Computed values

monoclinic PuCaNa2Br8 (P2/m) was studied in r²SCAN+rVV10 shifted to the HSE06 gap, where its n∞ equals 1.93, its ε∞ equals 3.71, its 589 nm refractive index equals 1.94, its birefringence Δn at long wavelengths equals 0.057, its optical anisotropy Δn (589 nm) equals 0.301 and its direct absorption onset at α = 1 μm⁻¹ equals 1.40 eV.
Within r²SCAN shifted to the HSE06 gap, orthorhombic SmNaSiO4 (Pnma) is found to have a n∞ of 1.68, an ε∞ of 2.82, a 589 nm refractive index of 1.70, a birefringence Δn at long wavelengths of 0.038, an optical anisotropy Δn (589 nm) of 0.041 and an Abbe's number of 57.
tetragonal ordered Ba0.8Sr0.2Te (I4/mmm) was studied in r²SCAN shifted to the HSE06 gap + spin-orbit coupling, where its n∞ equals 2.33, its ε∞ equals 5.43, its 589 nm refractive index equals 2.56, its birefringence Δn at long wavelengths equals 0.000, its optical anisotropy Δn (589 nm) equals 0.002 and its direct absorption onset at α = 1 μm⁻¹ equals 2.42 eV.
tetragonal NiNa2H4 (I4/mmm) was studied in r²SCAN shifted to the HSE06 gap, where its n∞ equals 1.81, its ε∞ equals 3.27, its 589 nm refractive index equals 1.91, its birefringence Δn at long wavelengths equals 0.049, its optical anisotropy Δn (589 nm) equals 0.153 and its Abbe's number equals 7.4.
Ca2AsAt (R-3m) was studied in r²SCAN+rVV10 shifted to the HSE06 gap, where its n∞ equals 2.51, its ε∞ equals 6.31, its 589 nm refractive index equals 2.84, its birefringence Δn at long wavelengths equals 0.002, its optical anisotropy Δn (589 nm) equals 0.075 and its direct absorption onset at α = 1 μm⁻¹ equals 2.39 eV.
Within r²SCAN+rVV10 shifted to the HSE06 gap, trigonal SnCa2I6 (P-31m) is found to have a n∞ of 2.18, an ε∞ of 4.74, a 589 nm refractive index of 2.31, a birefringence Δn at long wavelengths of 0.047, an optical anisotropy Δn (589 nm) of 0.058 and an Abbe's number of 12.
Within r²SCAN shifted to the HSE06 gap, Sr3Ag2Sc2O5S2 (I4/mmm) is found to have a n∞ of 2.21, an ε∞ of 4.89, a 589 nm refractive index of 2.32, a birefringence Δn at long wavelengths of 0.046, an optical anisotropy Δn (589 nm) of 0.043 and a direct absorption onset at α = 1 μm⁻¹ of 2.54 eV.
TlZnRhF6 (Imma) was studied in r²SCAN shifted to the HSE06 gap, where its n∞ equals 1.70, its ε∞ equals 2.88, its 589 nm refractive index equals 1.73, its birefringence Δn at long wavelengths equals 0.057, its optical anisotropy Δn (589 nm) equals 0.078 and its Abbe's number equals 30.
Cd(SH)I (Pmn21) was studied in r²SCAN+rVV10 shifted to the HSE06 gap, where its n∞ equals 2.27, its ε∞ equals 5.17, its 589 nm refractive index equals 2.41, its birefringence Δn at long wavelengths equals 0.058, its optical anisotropy Δn (589 nm) equals 0.085 and its direct absorption onset at α = 1 μm⁻¹ equals 2.66 eV.
triclinic C18H14OS2 (P-1) was studied in r²SCAN+rVV10 shifted to the HSE06 gap, where its n∞ equals 1.93, its ε∞ equals 3.72, its 589 nm refractive index equals 2.04, its birefringence Δn at long wavelengths equals 0.413, its optical anisotropy Δn (589 nm) equals 0.565 and its Abbe's number equals 9.3.
monoclinic C8H8O14P2Sn4 (P21/c) was studied in r²SCAN+rVV10 shifted to the HSE06 gap, where its n∞ equals 1.80, its ε∞ equals 3.26, its 589 nm refractive index equals 1.84, its birefringence Δn at long wavelengths equals 0.030, its optical anisotropy Δn (589 nm) equals 0.032 and its Abbe's number equals 28.
CsCdAlCl6 (P312) was studied in r²SCAN+rVV10 shifted to the HSE06 gap, where its n∞ equals 1.66, its ε∞ equals 2.75, its 589 nm refractive index equals 1.68, its birefringence Δn at long wavelengths equals 0.014, its optical anisotropy Δn (589 nm) equals 0.016 and its Abbe's number equals 45.
monoclinic CaAsO2I (P21/m) was studied in r²SCAN shifted to the HSE06 gap, where its n∞ equals 2.07, its ε∞ equals 4.29, its 589 nm refractive index equals 2.14, its birefringence Δn at long wavelengths equals 0.104, its optical anisotropy Δn (589 nm) equals 0.123 and its Abbe's number equals 23.
Within r²SCAN+rVV10 shifted to the HSE06 gap, LiUBr6 (C2) is found to have a n∞ of 2.02, an ε∞ of 4.08, a 589 nm refractive index of 2.13, a birefringence Δn at long wavelengths of 0.028, an optical anisotropy Δn (589 nm) of 0.037 and a direct absorption onset at α = 1 μm⁻¹ of 3.05 eV.
Within r²SCAN shifted to the HSE06 gap, RbLi2Mg2F7 (I4/mmm) is found to have a n∞ of 1.41, an ε∞ of 1.99, a 589 nm refractive index of 1.42, a birefringence Δn at long wavelengths of 0.002, an optical anisotropy Δn (589 nm) of 0.002 and an Abbe's number of 130.
Within r²SCAN+U shifted to the HSE06 gap, rhombohedral WMn3O6 (R3) is found to have a n∞ of 2.24, an ε∞ of 5.04, a 589 nm refractive index of 2.38, a birefringence Δn at long wavelengths of 0.043, an optical anisotropy Δn (589 nm) of 0.043 and an Abbe's number of 11.
Within r²SCAN+rVV10 shifted to the HSE06 gap, tetragonal AlAg2SbTe4 (I-4) is found to have a n∞ of 3.31, an ε∞ of 11.0, a 589 nm refractive index of 3.38, a birefringence Δn at long wavelengths of 0.017, an optical anisotropy Δn (589 nm) of 0.782 and a direct absorption onset at α = 1 μm⁻¹ of 1.38 eV.
monoclinic ThLi2Cl8 (C2/m) was studied in r²SCAN+rVV10 shifted to the HSE06 gap, where its n∞ equals 1.68, its ε∞ equals 2.84, its 589 nm refractive index equals 1.72, its birefringence Δn at long wavelengths equals 0.189, its optical anisotropy Δn (589 nm) equals 0.218 and its Abbe's number equals 31.
Within r²SCAN+U+rVV10 shifted to the HSE06 gap, hexagonal NH6FeP2O6 (P63mc) is found to have a n∞ of 1.68, an ε∞ of 2.83, a 589 nm refractive index of 1.71, a birefringence Δn at long wavelengths of 0.064, an optical anisotropy Δn (589 nm) of 0.074 and an Abbe's number of 28.
triclinic Ag3Li3P2S8 (P1) was studied in r²SCAN shifted to the HSE06 gap, where its n∞ equals 2.26, its ε∞ equals 5.11, its 589 nm refractive index equals 2.36, its birefringence Δn at long wavelengths equals 0.056, its optical anisotropy Δn (589 nm) equals 0.077 and its Abbe's number equals 16.
monoclinic YNaSi2O6 (P21/c) was studied in r²SCAN shifted to the HSE06 gap, where its n∞ equals 1.61, its ε∞ equals 2.61, its 589 nm refractive index equals 1.63, its birefringence Δn at long wavelengths equals 0.025, its optical anisotropy Δn (589 nm) equals 0.026 and its Abbe's number equals 66.
orthorhombic BiSbO3 (Pnnm) was studied in r²SCAN+rVV10 shifted to the HSE06 gap, where its n∞ equals 2.25, its ε∞ equals 5.04, its 589 nm refractive index equals 2.35, its birefringence Δn at long wavelengths equals 0.147, its optical anisotropy Δn (589 nm) equals 0.184 and its Abbe's number equals 16.
Within r²SCAN+rVV10 shifted to the HSE06 gap, monoclinic Pb4O2SBr2 (C2/m) is found to have a n∞ of 2.54, an ε∞ of 6.46, a 589 nm refractive index of 2.75, a birefringence Δn at long wavelengths of 0.180, an optical anisotropy Δn (589 nm) of 0.259 and a direct absorption onset at α = 1 μm⁻¹ of 2.56 eV.
KLiThBr6 (P-31c) was studied in r²SCAN+rVV10 shifted to the HSE06 gap, where its n∞ equals 1.76, its ε∞ equals 3.09, its 589 nm refractive index equals 1.79, its birefringence Δn at long wavelengths equals 0.016, its optical anisotropy Δn (589 nm) equals 0.018 and its Abbe's number equals 33.